Relaxed structures from a DFT study of a Si vacancy near the interface of nitrided SiO2 on the polar faces of 4H-SiC

They can include metastable forms and reference structures, such as a clean host or a free molecule. Learned potentials proposed many of the starting structures, and made any amorphous part.

A periodic cell (C83H3N13O62Si121, charge +2), relaxed in r2SCAN:
282
Lattice="11.0972 0 0 -0.4268 11.089 0 -0.4669 -0.38 26.8402" pbc="T T T"
C 7.987 0.7 0.5
C 2.028 2.062 0.702
C 6.34 6.503 0.739
C 3.283 7.293 0.695
C 0.209 7.942 0.686
C 10.126 2.915 0.795
N 8.377 8.769 0.838
N 5.007 1.378 0.914
C 1.206 5.055 0.875
N 5.442 9.571 0.889
N 2.472 10.251 0.944
N 10.56 10.963 0.851
N 7.09 3.6 0.963
N 4.187 4.286 0.971
N 9.247 5.802 1.012
Si 7.133 10.012 1.149
Si 9.728 1.106 1.227
Si 10.028 9.305 1.22
Si 1.602 0.33 1.329
Si 6.677 1.902 1.325
Si 3.754 2.591 1.346
Si 5.036 7.844 1.269
Si 1.994 8.557 1.326
Si 0.76 3.32 1.417
Si 8.771 4.112 1.42
Si 5.835 4.772 1.423
Si 2.939 5.516 1.423
Si 8.044 7.048 1.377
Si 4.157 10.766 1.356
Si -0.167 6.245 1.465
C 1.597 0.382 3.229
C 9.629 0.89 3.212
C 6.705 1.855 3.223
C 3.711 2.59 3.249
C 5.01 7.801 3.194
C 1.934 8.523 3.227
C 9.927 9.428 3.245
C 7.369 10.085 3.2
C 4.195 10.726 3.245
C 0.708 3.307 3.289
C 8.835 4.03 3.292
C 5.851 4.824 3.293
C 2.869 5.572 3.295
C -0.153 6.332 3.319
C 7.972 7.033 3.26
C 8.829 10.489 3.357
Si 6.753 8.31 3.845
Si 6.351 0.146 3.861
Si 3.314 0.869 3.884
Si 0.282 1.543 3.868
Si 8.399 2.274 3.871
Si 5.42 3.089 3.892
Si 2.439 3.818 3.908
Si 10.529 4.565 3.916
Si 7.554 5.294 3.913
Si 4.587 6.069 3.901
Si 1.571 6.8 3.905
Si 9.63 7.593 3.896
Si 3.698 9.018 3.857
Si 0.659 9.792 3.862
C 6.323 0.127 5.768
C 3.3 0.866 5.779
C 0.276 1.569 5.765
C 8.42 2.295 5.77
C 5.435 3.085 5.782
C 2.438 3.824 5.789
C 10.54 4.576 5.793
C 7.561 5.309 5.794
C 4.585 6.067 5.787
C 1.578 6.795 5.792
C 9.66 7.582 5.785
C 6.724 8.301 5.76
C 3.698 9.006 5.764
C 0.68 9.756 5.764
Si 1.589 0.37 6.409
Si 6.705 1.857 6.426
Si 3.727 2.598 6.414
Si 0.725 3.336 6.408
Si 8.84 4.072 6.409
Si 5.85 4.818 6.425
Si 2.872 5.561 6.414
Si -0.13 6.314 6.414
Si 7.974 7.036 6.43
Si 4.986 7.787 6.419
Si 1.993 8.508 6.426
Si 4.146 10.718 6.416
Si 9.696 1.113 6.461
Si 10.126 9.248 6.487
Si 7.102 9.984 6.48
C 1.584 0.363 8.28
C 9.688 1.088 8.301
C 6.708 1.856 8.306
C 3.732 2.6 8.286
C 0.73 3.329 8.28
C 8.825 4.078 8.274
C 5.846 4.817 8.306
C 2.875 5.56 8.287
C -0.14 6.31 8.282
C 7.978 7.04 8.312
C 4.993 7.778 8.303
C 1.999 8.513 8.315
C 10.112 9.264 8.337
C 7.135 9.992 8.329
C 4.145 10.725 8.304
Si 2.036 2.079 8.898
Si 10.095 2.844 8.883
Si 7.127 3.591 8.947
Si 1.162 5.093 8.894
Si 9.265 5.798 8.944
Si -0.104 -0.106 8.973
Si 7.979 0.632 8.97
Si 4.995 1.366 8.95
Si 4.142 4.325 8.955
Si 6.267 6.54 8.955
Si 3.285 7.276 8.961
Si 0.299 8.011 8.972
Si 8.409 8.757 8.976
Si 5.407 9.488 8.966
Si 2.432 10.235 8.965
C 10.085 2.832 10.723
C 1.162 5.104 10.749
C 7.987 0.631 10.848
C 4.992 1.365 10.837
C 2.043 2.067 10.752
C 7.137 3.595 10.833
C 9.269 5.797 10.837
C 6.273 6.543 10.842
C -0.107 -0.099 10.857
C 4.145 4.327 10.856
C 3.278 7.269 10.861
C 0.279 8.015 10.867
C 8.413 8.775 10.85
C 5.413 9.483 10.853
C 2.424 10.229 10.867
Si 0.733 3.333 11.168
Si 1.593 0.395 11.525
Si 9.71 1.143 11.463
Si 6.696 1.873 11.462
Si 3.703 2.6 11.477
Si 8.863 4.061 11.457
Si 5.862 4.819 11.493
Si 2.843 5.538 11.501
Si -0.122 6.271 11.506
Si 7.986 7.041 11.458
Si 4.984 7.748 11.508
Si 1.986 8.495 11.502
Si 10.119 9.277 11.502
Si 7.117 9.996 11.48
Si 4.139 10.727 11.48
C 0.732 3.327 12.888
C 6.682 1.884 13.322
C 7.996 7.055 13.314
C 9.725 1.17 13.35
C 3.688 2.61 13.379
C 8.9 4.048 13.368
C 5.903 4.831 13.399
C 2.823 5.503 13.432
C 4.966 7.722 13.421
C 1.967 8.485 13.378
C 10.112 9.311 13.399
C 7.108 10.007 13.357
C 4.137 10.712 13.362
C 1.593 0.416 13.503
C -0.129 6.251 13.451
Si 0.359 1.838 13.918
Si 8.404 2.358 13.946
Si 2.213 3.736 13.904
Si -0.375 4.382 13.921
Si 7.66 5.329 13.943
Si 3.682 8.983 13.944
Si 6.254 0.16 13.968
Si 3.335 0.888 14.025
Si 5.421 3.128 14.008
Si 9.675 7.581 13.977
Si 6.696 8.26 13.991
Si 8.803 10.552 13.967
Si 4.55 5.962 14.068
Si 1.567 6.733 14.099
Si 0.719 9.742 14.09
C 0.737 3.299 15.21
H 6.703 8.251 15.47
O 3.639 0.971 15.644
O 8.389 2.191 15.581
O 7.953 5.451 15.552
O 3.486 8.946 15.563
O 8.553 10.739 15.597
N 6.3 0.412 15.706
O 4.551 5.683 15.702
N 9.5 7.778 15.683
N 5.375 3.107 15.762
N 0.736 9.428 15.831
N 1.637 6.798 15.871
Si 7.923 0.755 16.217
Si 5.057 1.469 16.314
H 0.724 3.273 16.299
Si 2.136 8.44 16.314
Si 8.989 6.318 16.45
Si 5.01 4.502 16.747
O 10.366 5.445 16.698
Si -0.625 8.779 16.716
Si 0.616 6.255 17.19
O 6.125 5.176 17.721
O 0.034 7.685 17.733
O 7.914 0.869 17.793
O 3.907 3.938 17.833
O 8.232 6.766 17.773
O 2.599 8.423 17.837
O 9.753 9.693 17.838
O 4.907 1.527 17.927
Si 6.876 6.349 18.539
O 1.164 5.655 18.614
O 5.963 7.679 18.698
O 0.291 0.647 18.834
Si 3.995 2.604 18.766
O 2.519 1.997 18.991
Si 10.013 10.474 19.227
Si 7.624 0.386 19.3
Si 2.476 8.855 19.376
O 6.035 10.34 19.351
O 2.086 10.423 19.388
Si 1.729 0.74 19.582
O 9.012 -0.229 19.811
Si 5.54 8.833 19.755
O 7.433 5.808 19.95
Si 0.685 6.379 20.029
O 3.953 8.771 20.014
O 10.145 6.221 20.122
O 1.437 7.836 20.104
O 7.409 1.739 20.156
O 4.638 2.843 20.22
O -0.376 9.796 20.56
Si 8.808 5.526 20.755
O 8.933 3.9 20.882
O 1.419 0.853 21.185
O 6.231 8.432 21.157
Si 7.926 2.715 21.351
O 1.193 5.65 21.395
Si 5.132 2.627 21.737
Si 0.212 10.656 21.825
O 6.556 3.378 21.935
O 5.412 1.071 22.134
O 8.578 6.153 22.224
O 7.58 10.433 22.162
O 8.669 1.839 22.504
Si 6.6 9.205 22.507
O 10.53 0.018 22.782
O 3.99 3.129 22.755
O 1.26 9.884 22.8
Si 8.979 0.324 22.981
Si 1.298 5.78 22.992
O 5.302 9.808 23.257
Si 5.262 0.238 23.507
Si 7.721 6.622 23.483
O 2.363 6.911 23.45
O 7.338 8.179 23.477
O 1.821 4.371 23.562
O 6.378 5.727 23.653
O -0.088 6.139 23.744
O 3.709 0.222 23.877
Si 3.184 3.667 24.029
Si 2.029 10.347 24.15
O 8.629 0.025 24.563
O 6.124 0.886 24.753
O 4.187 4.689 24.791
Si 5.29 5.863 24.823
O 8.619 6.517 24.813
O 4.585 7.326 24.764
Si 2.983 7.524 24.796
O 2.559 9.056 24.95
O 1.501 0.123 25.131
O 2.655 2.537 25.07
Si 10.115 6.053 25.08
O -0.057 2.157 25.202
O 8.257 2.392 25.341
Si 7.588 0.888 25.454
O 9.992 4.475 25.486
Si 1.428 1.652 25.652
Si 9.732 2.912 25.796
O 2.491 6.707 26.131
O -0.322 7.164 26.125
O 6.141 5.834 26.201
H 0.778 4.685 26.625

A periodic cell (C83H3N13O62Si121, charge +1, net moment 1 μB), relaxed in r2SCAN:
282
Lattice="11.0972 0 0 -0.4268 11.089 0 -0.4669 -0.38 26.8402" pbc="T T T"
C 7.985 0.7 0.509
C 2.026 2.061 0.707
C 6.338 6.51 0.748
C 3.284 7.292 0.701
C 0.208 7.946 0.677
C 10.125 2.927 0.788
N 8.377 8.769 0.841
N 5.005 1.378 0.919
C 1.207 5.056 0.877
N 5.421 9.568 0.871
N 2.462 10.251 0.945
N 10.557 10.967 0.853
N 7.09 3.603 0.967
N 4.187 4.286 0.975
N 9.246 5.809 1.011
Si 7.126 10.008 1.204
Si 1.583 0.324 1.336
Si 9.727 1.111 1.261
Si 6.682 1.897 1.33
Si 5.033 7.855 1.273
Si 1.987 8.556 1.326
Si 10.033 9.3 1.255
Si 3.754 2.589 1.351
Si 0.755 3.323 1.419
Si 8.774 4.118 1.421
Si 5.838 4.774 1.427
Si 2.939 5.517 1.425
Si 8.047 7.067 1.381
Si 4.152 10.759 1.354
Si -0.167 6.253 1.462
C 1.587 0.38 3.238
C 9.637 0.932 3.188
C 6.709 1.852 3.231
C 5.007 7.8 3.199
C 1.941 8.52 3.23
C 9.965 9.392 3.207
C 7.324 10.078 3.159
C 4.186 10.728 3.248
C 3.71 2.59 3.254
C 0.71 3.31 3.293
C 8.834 4.038 3.295
C 5.852 4.825 3.298
C 2.871 5.57 3.298
C -0.15 6.33 3.32
C 7.974 7.044 3.267
C 8.833 10.491 3.365
Si 6.75 8.332 3.839
Si 6.354 0.131 3.856
Si 3.305 0.865 3.881
Si 0.262 1.546 3.865
Si 8.414 2.272 3.868
Si 5.425 3.085 3.89
Si 2.438 3.817 3.905
Si 10.53 4.568 3.912
Si 7.557 5.305 3.911
Si 4.588 6.072 3.899
Si 1.571 6.8 3.901
Si 9.644 7.609 3.89
Si 3.696 9.018 3.853
Si 0.646 9.777 3.857
C 6.323 0.129 5.774
C 3.299 0.867 5.782
C 0.274 1.568 5.77
C 8.418 2.295 5.776
C 5.434 3.086 5.785
C 2.437 3.825 5.792
C 10.539 4.577 5.795
C 7.56 5.31 5.797
C 4.584 6.069 5.79
C 1.577 6.796 5.794
C 9.659 7.583 5.789
C 6.726 8.304 5.764
C 3.698 9.008 5.767
C 0.679 9.758 5.769
Si 1.587 0.37 6.405
Si 6.705 1.856 6.422
Si 3.726 2.598 6.41
Si 0.721 3.333 6.404
Si 8.838 4.069 6.405
Si 5.85 4.82 6.42
Si 2.87 5.563 6.409
Si -0.134 6.317 6.41
Si 7.974 7.04 6.425
Si 4.989 7.792 6.415
Si 1.99 8.512 6.422
Si 4.149 10.72 6.412
Si 9.691 1.102 6.456
Si 10.118 9.256 6.481
Si 7.113 9.989 6.475
C 1.583 0.364 8.283
C 9.687 1.09 8.304
C 6.706 1.858 8.31
C 3.731 2.601 8.288
C 0.729 3.331 8.283
C 8.824 4.079 8.276
C 5.845 4.819 8.308
C 2.874 5.561 8.288
C -0.141 6.311 8.284
C 7.977 7.042 8.315
C 4.992 7.78 8.305
C 1.998 8.514 8.318
C 10.111 9.264 8.34
C 7.133 9.993 8.333
C 4.144 10.726 8.307
Si 4.994 1.367 8.947
Si 2.034 2.08 8.895
Si 10.093 2.843 8.88
Si 7.126 3.591 8.944
Si 1.16 5.094 8.89
Si 9.263 5.799 8.939
Si -0.106 -0.105 8.969
Si 7.978 0.633 8.968
Si 4.141 4.326 8.951
Si 6.267 6.542 8.951
Si 3.284 7.277 8.957
Si 0.296 8.013 8.968
Si 8.408 8.759 8.973
Si 5.408 9.49 8.963
Si 2.43 10.236 8.961
C 10.084 2.833 10.724
C 4.99 1.365 10.838
C 2.042 2.068 10.753
C 7.135 3.596 10.835
C 1.161 5.105 10.75
C 9.268 5.798 10.838
C 6.271 6.544 10.843
C -0.108 -0.098 10.859
C 7.986 0.632 10.85
C 4.144 4.328 10.857
C 3.277 7.27 10.862
C 0.277 8.015 10.869
C 8.412 8.776 10.852
C 5.412 9.483 10.855
C 2.423 10.229 10.869
Si 0.731 3.334 11.165
Si 1.592 0.396 11.521
Si 9.708 1.144 11.459
Si 6.695 1.874 11.459
Si 3.702 2.601 11.473
Si 8.861 4.062 11.453
Si 5.861 4.821 11.489
Si 2.841 5.539 11.497
Si -0.124 6.272 11.502
Si 7.985 7.042 11.454
Si 4.982 7.749 11.505
Si 1.985 8.495 11.499
Si 10.118 9.278 11.498
Si 7.116 9.997 11.478
Si 4.138 10.728 11.477
C 0.731 3.328 12.888
C 6.681 1.884 13.323
C 7.995 7.055 13.313
C 9.724 1.171 13.351
C 3.686 2.611 13.379
C 8.898 4.049 13.368
C 5.901 4.831 13.4
C 2.822 5.503 13.432
C 4.965 7.722 13.422
C 1.966 8.486 13.379
C 10.111 9.312 13.4
C 7.107 10.007 13.358
C 4.135 10.713 13.363
C 1.592 0.417 13.505
C -0.13 6.252 13.451
Si 0.358 1.839 13.917
Si 8.403 2.359 13.944
Si 2.211 3.736 13.903
Si -0.377 4.383 13.918
Si 7.659 5.33 13.941
Si 3.681 8.984 13.942
Si 6.252 0.161 13.966
Si 3.333 0.889 14.023
Si 5.42 3.129 14.005
Si 9.674 7.582 13.974
Si 6.695 8.26 13.989
Si 8.802 10.553 13.965
Si 4.548 5.963 14.066
Si 1.566 6.733 14.096
Si 0.718 9.743 14.088
C 0.736 3.3 15.209
H 6.704 8.249 15.469
O 3.638 0.971 15.645
O 8.387 2.192 15.581
O 7.951 5.452 15.552
O 3.486 8.945 15.563
O 8.552 10.74 15.596
N 6.299 0.412 15.705
O 4.548 5.683 15.703
N 9.501 7.779 15.682
N 5.374 3.107 15.761
N 0.737 9.429 15.831
N 1.634 6.797 15.87
Si 7.922 0.755 16.214
Si 5.057 1.469 16.312
H 0.722 3.274 16.298
Si 2.135 8.438 16.311
Si 8.987 6.321 16.448
Si 5.009 4.501 16.745
O 10.361 5.446 16.703
Si -0.624 8.779 16.715
Si 0.613 6.256 17.19
O 6.124 5.175 17.719
O 0.032 7.686 17.733
O 7.915 0.87 17.79
O 3.908 3.937 17.835
O 8.226 6.774 17.768
O 2.599 8.417 17.835
O 9.755 9.694 17.837
O 4.907 1.526 17.926
Si 6.874 6.351 18.536
O 1.163 5.655 18.613
O 5.955 7.677 18.695
O 0.284 0.651 18.832
Si 3.994 2.6 18.765
O 2.516 1.993 18.98
Si 10.011 10.474 19.227
Si 7.621 0.386 19.296
O 6.029 10.339 19.34
Si 2.472 8.854 19.372
O 2.078 10.421 19.374
Si 1.725 0.739 19.577
O 9.007 -0.235 19.805
Si 5.537 8.834 19.752
O 7.433 5.808 19.943
Si 0.685 6.375 20.031
O 3.948 8.775 20.011
O 7.407 1.739 20.149
O 10.144 6.216 20.121
O 1.433 7.835 20.101
O 4.63 2.834 20.222
O -0.375 9.8 20.559
Si 8.806 5.523 20.756
O 8.929 3.896 20.875
O 6.232 8.435 21.15
O 1.42 0.855 21.179
Si 7.921 2.712 21.349
O 1.199 5.647 21.391
Si 5.129 2.623 21.741
Si 0.211 10.661 21.828
O 6.551 3.382 21.923
O 5.422 1.071 22.136
O 8.571 6.148 22.22
O 7.584 10.427 22.157
O 8.662 1.835 22.498
Si 6.601 9.203 22.506
O 10.526 0.027 22.774
O 3.985 3.123 22.755
O 1.261 9.89 22.797
Si 8.972 0.323 22.99
Si 1.294 5.778 22.993
O 5.299 9.807 23.245
Si 5.268 0.237 23.513
Si 7.722 6.615 23.489
O 2.348 6.915 23.45
O 7.333 8.17 23.467
O 1.824 4.369 23.556
O 6.385 5.713 23.659
O -0.102 6.128 23.724
O 3.71 0.225 23.864
Si 3.182 3.662 24.035
Si 2.032 10.351 24.151
O 8.623 0.014 24.561
O 4.585 7.32 24.723
O 6.131 0.877 24.754
O 4.191 4.683 24.786
Si 5.291 5.861 24.825
O 8.626 6.521 24.81
Si 2.986 7.523 24.794
O 2.568 9.058 24.939
O 1.503 0.126 25.125
O 2.652 2.532 25.07
Si 10.121 6.049 25.08
O -0.056 2.156 25.199
O 8.263 2.378 25.335
Si 7.593 0.874 25.479
O 9.989 4.469 25.466
Si 1.423 1.65 25.665
Si 9.732 2.909 25.803
O 2.511 6.707 26.129
O -0.296 7.145 26.11
O 6.132 5.848 26.204
H 0.78 4.684 26.626

A periodic cell (C83H3N13O62Si121, net moment 2 μB), relaxed in r2SCAN:
282
Lattice="11.0972 0 0 -0.4268 11.089 0 -0.4669 -0.38 26.8402" pbc="T T T"
C 0.268 7.91 0.549
C 7.983 0.708 0.569
C 2.032 2.043 0.739
C 3.331 7.293 0.716
C 10.123 2.911 0.847
C 6.37 6.544 0.782
N 5.011 1.384 0.937
C 1.233 5.037 0.876
N 8.432 8.822 0.927
N 10.536 10.985 0.873
N 7.104 3.622 0.977
N 4.212 4.284 0.992
N 9.267 5.832 1.013
N 5.469 9.59 0.958
N 2.468 10.251 0.954
Si 10.145 9.27 1.1
Si 5.067 7.873 1.333
Si 2.007 8.546 1.317
Si 7.168 10.057 1.339
Si 1.576 0.306 1.382
Si 9.697 1.1 1.369
Si 6.678 1.921 1.364
Si 3.759 2.588 1.378
Si 0.765 3.313 1.449
Si 8.783 4.145 1.444
Si 5.859 4.795 1.446
Si 2.964 5.513 1.439
Si -0.134 6.255 1.441
Si 8.094 7.102 1.431
Si 4.156 10.769 1.389
C 5.042 7.815 3.237
C 2.005 8.467 3.216
C 1.492 0.296 3.26
C 9.567 1.002 3.318
C 6.684 1.893 3.254
C 3.688 2.579 3.271
C 0.715 3.294 3.311
C 8.831 4.109 3.308
C 5.879 4.867 3.311
C 2.905 5.551 3.305
C -0.083 6.29 3.298
C 8.073 7.154 3.297
C 7.269 10.161 3.305
C 4.132 10.745 3.268
Si 6.261 0.188 3.908
Si 3.239 0.844 3.904
Si 0.238 1.542 3.913
Si 8.371 2.377 3.913
Si 5.409 3.118 3.909
Si 2.437 3.815 3.923
Si 10.546 4.569 3.923
Si 7.591 5.384 3.934
Si 4.604 6.088 3.92
Si 1.618 6.77 3.903
Si 9.841 7.63 3.941
Si 6.773 8.372 3.902
Si 3.708 9.019 3.877
Si 0.607 9.581 3.856
C 8.522 10.807 4.005
C 8.756 10.57 5.567
C 6.238 0.176 5.796
C 3.26 0.887 5.793
C 0.278 1.619 5.792
C 8.382 2.395 5.795
C 5.411 3.121 5.795
C 2.432 3.849 5.803
C 10.538 4.592 5.803
C 7.549 5.359 5.81
C 4.573 6.085 5.803
C 1.582 6.802 5.796
C 9.682 7.553 5.813
C 6.692 8.312 5.793
C 3.695 9.023 5.781
C 0.706 9.745 5.765
Si 10.077 9.304 6.343
Si 1.555 0.378 6.396
Si 9.655 1.144 6.374
Si 6.683 1.892 6.429
Si 3.707 2.616 6.414
Si 0.72 3.351 6.409
Si 8.82 4.118 6.412
Si 5.842 4.849 6.426
Si 2.867 5.579 6.418
Si -0.132 6.324 6.418
Si 7.972 7.077 6.429
Si 4.984 7.807 6.422
Si 1.987 8.528 6.418
Si 7.102 10.042 6.388
Si 4.113 10.751 6.42
C 1.564 0.383 8.279
C 9.664 1.123 8.259
C 6.686 1.89 8.315
C 3.715 2.623 8.293
C 0.719 3.358 8.29
C 8.812 4.115 8.284
C 5.835 4.845 8.315
C 2.864 5.582 8.297
C -0.146 6.331 8.291
C 7.967 7.07 8.319
C 4.977 7.801 8.313
C 1.986 8.533 8.317
C 10.08 9.304 8.266
C 7.115 10.027 8.288
C 4.119 10.75 8.315
Si -0.14 -0.08 8.925
Si 7.967 0.655 8.934
Si 4.979 1.389 8.945
Si 2.016 2.098 8.888
Si 10.076 2.859 8.863
Si 7.116 3.618 8.943
Si 1.15 5.117 8.894
Si 9.254 5.83 8.938
Si 6.257 6.571 8.949
Si 0.265 8.055 8.931
Si 8.393 8.802 8.932
Si 5.405 9.52 8.942
Si 4.13 4.348 8.951
Si 3.27 7.301 8.957
Si 2.41 10.256 8.954
C 10.07 2.855 10.715
C -0.127 -0.074 10.835
C 7.972 0.656 10.833
C 4.977 1.388 10.839
C 2.029 2.089 10.751
C 7.123 3.62 10.837
C 1.15 5.128 10.755
C 9.256 5.823 10.839
C 6.259 6.566 10.845
C 0.259 8.046 10.848
C 8.398 8.803 10.83
C 5.4 9.507 10.845
C 4.132 4.349 10.861
C 3.263 7.293 10.865
C 2.407 10.251 10.866
Si 0.716 3.355 11.155
Si 9.693 1.165 11.44
Si 6.684 1.895 11.448
Si 8.851 4.085 11.444
Si 7.975 7.071 11.44
Si 1.572 0.416 11.503
Si 3.688 2.621 11.468
Si 5.85 4.844 11.487
Si 2.83 5.562 11.494
Si -0.136 6.301 11.487
Si 4.97 7.773 11.497
Si 1.966 8.519 11.486
Si 10.101 9.305 11.475
Si 7.105 10.022 11.457
Si 4.125 10.748 11.465
C 0.719 3.348 12.881
C 9.711 1.191 13.341
C 6.67 1.903 13.319
C 7.984 7.08 13.306
C 7.097 10.029 13.346
C 3.674 2.631 13.379
C 8.887 4.069 13.366
C 5.89 4.851 13.403
C 2.812 5.523 13.434
C -0.141 6.276 13.445
C 4.954 7.742 13.422
C 1.952 8.507 13.373
C 10.099 9.333 13.388
C 4.123 10.733 13.357
C 1.577 0.437 13.498
Si 0.344 1.859 13.906
Si 8.392 2.377 13.938
Si 2.198 3.756 13.897
Si -0.388 4.404 13.907
Si 7.649 5.352 13.931
Si 3.669 9.004 13.933
Si 6.242 0.178 13.953
Si 3.32 0.907 14.014
Si 5.408 3.145 13.999
Si 9.664 7.605 13.961
Si 6.685 8.284 13.978
Si 8.791 10.572 13.95
Si 4.537 5.981 14.068
Si 1.555 6.756 14.084
Si 0.703 9.765 14.076
C 0.722 3.32 15.202
O 7.941 5.475 15.546
H 6.699 8.278 15.459
O 3.626 0.983 15.641
O 8.375 2.202 15.58
O 3.475 8.968 15.558
O 8.545 10.751 15.588
N 6.29 0.421 15.7
O 4.537 5.69 15.711
N 9.495 7.798 15.676
N 5.362 3.115 15.762
N 0.725 9.451 15.826
N 1.628 6.822 15.863
Si 7.912 0.762 16.206
Si 5.046 1.475 16.304
H 0.707 3.295 16.292
Si 2.124 8.464 16.301
Si 8.983 6.339 16.435
Si 5.005 4.505 16.746
O 10.356 5.462 16.693
Si -0.63 8.794 16.708
Si 0.609 6.274 17.173
O 6.132 5.173 17.713
O 0.025 7.698 17.729
O 7.911 0.856 17.788
O 8.234 6.781 17.767
O 2.584 8.454 17.829
O 9.755 9.703 17.843
O 4.903 1.52 17.923
O 3.923 3.938 17.86
Si 6.891 6.335 18.535
O 1.171 5.659 18.587
O 5.972 7.658 18.717
O 0.301 0.645 18.847
Si 4.006 2.594 18.779
O 2.525 1.994 19.01
Si 10.021 10.47 19.237
Si 7.63 0.376 19.296
Si 2.476 8.854 19.376
O 6.045 10.323 19.356
O 2.095 10.425 19.424
Si 1.733 0.74 19.607
O 9.018 -0.234 19.815
Si 5.547 8.818 19.767
O 7.465 5.765 19.927
Si 0.711 6.354 20.019
O 3.956 8.757 20.005
O 10.172 6.186 20.139
O 1.44 7.825 20.097
O 7.422 1.728 20.154
O 4.649 2.801 20.241
O -0.37 9.797 20.573
Si 8.826 5.497 20.764
O 8.956 3.871 20.904
O 1.407 0.858 21.205
O 6.226 8.413 21.171
Si 7.942 2.685 21.366
O 1.267 5.605 21.351
Si 5.159 2.587 21.757
O 6.573 3.361 21.932
Si 0.214 10.651 21.851
O 5.468 1.039 22.155
O 8.563 6.146 22.21
O 7.607 10.376 22.181
O 8.664 1.793 22.515
Si 6.604 9.167 22.533
O 10.53 -0.004 22.81
O 4.028 3.067 22.79
O 1.275 9.881 22.808
Si 8.974 0.284 23.024
Si 1.312 5.716 22.96
O 5.311 9.785 23.272
Si 5.287 0.216 23.539
O 1.893 4.337 23.534
Si 7.745 6.58 23.51
O 2.272 6.909 23.467
O 7.317 8.125 23.497
O -0.134 5.957 23.625
O 6.442 5.64 23.703
O 3.723 0.214 23.863
Si 3.225 3.621 24.065
Si 2.053 10.333 24.165
O 8.614 -0.032 24.591
O 4.589 7.268 24.57
O 6.137 0.843 24.792
O 4.242 4.63 24.819
Si 5.314 5.839 24.833
O 8.687 6.512 24.805
Si 3.004 7.495 24.774
O 2.606 9.036 24.934
Si 10.162 5.954 25.029
O 1.526 0.097 25.146
O 2.653 2.508 25.094
O -0.054 2.101 25.241
O 8.271 2.325 25.369
Si 7.596 0.831 25.53
O 9.974 4.401 25.474
Si 1.434 1.618 25.705
Si 9.734 2.849 25.853
O -0.132 7.002 26.003
O 2.641 6.676 26.134
O 6.131 5.941 26.219
H 0.818 4.648 26.626
